DFT results

a single TiOI2 sheet adopting the NbOI2 crystal structure (in a form with no polar shift, on the polar form's lattice) was studied in DFT (r2SCAN) (remark: not checked against measurements), where its E_rel (reference: polar structure) equals 266.37 meV per 8-atom cell.